First-principles data

1. HgPt4Se2S3 (space group C2/c, No. 15): r2SCAN+rVV10 average volume per atom 20.2 Å³/atom
2. TlAu2Te2 (space group I4/mmm, No. 139): r²SCAN heat of formation -0.06 eV/atom
3. BaHgI2 (space group Fm-3m, No. 225): r2SCAN, of the electrons alone optical anisotropy Δn 0.000, refr. index 2.302
4. NaSr2MnH6 (space group Fm-3m, No. 225): r2SCAN+rVV10 average volume per atom 11.2 Å³/atom
5. GeSe (germanium selenide) (space group Pmmn, No. 59): optB86b-vdW heat of formation -0.24 eV/atom [experiment: GeSe (Pnma): formation enthalpy -50.3 kJ/mol (298.15 K)]
6. PbS (lead(II) sulfide) (space group Cmcm, No. 63): r2SCAN, of the electrons alone, at long wavelengths optical anisotropy Δn 0.662, refr. index 3.480 [experiment: PbS (Fm-3m): refractive index 3.9 (at 589 nm)]
7. LaAuBi2 (space group P4/nmm): r2SCAN+rVV10 ρ 11.32 g/cm3, E_hull (compound itself excluded from the hull) 52 meV/atom, cohesive energy of the solid 3.99 eV/atom, density of states at the Fermi energy 0.32 per eV per atom
8. NaBaP (space group P-62m, No. 189): a calculation of effective masses (r2SCAN on HSE06's structure, without spin-orbit coupling) m_h* along the lightest direction 0.21 m₀, maximum eigenvalue of the hole effective-mass tensor 0.99 m₀, energy separation to the next band at the valence band maximum 0.42 eV, minimum energy separation to the next conduction band for states near the CBM 0.45 eV, smallest energy separation to the next band among states near the valence band maximum 0.29 eV, r2SCAN mean effective mass m* of the heavier carrier type 0.45 m₀
9. Cs3BAs2 (space group P21/c): HSE calculated minimum direct band gap 2.30 eV
10. Na3RhSi (space group P4/nmm, No. 129): r2SCAN, from the optical spectrum plasma frequency of the Drude term 3.66 eV
11. Ni3Be2Si4 (space group P-3m1, No. 164): r²SCAN magnetic moment per atom 0.00 μB per atom
12. Dy3CuGeSe7 (space group P63): HSE (remark: 4f levels left out) calculated energy gap 2.04 eV
13. Sc2MgTl (space group Fm-3m, No. 225): GGA-PBEsol heat of formation -0.24 eV/atom
14. Li2MgGe (space group F-43m, No. 216): HSE calculated energy gap 0.35 eV
15. Zr2SbN (space group P63/mmc): r2SCAN+rVV10 fraction of incident solar radiation absorbed by a flat surface 43 %, plasmonic figure of merit −ε′/ε″ at 633 nm 0.16, optical reflectance for 633 nm light 55 %
16. CsAlS2 (space group C2/c, No. 15): DD-r2SCANH with spin-orbit coupling calculated energy gap 5.98 eV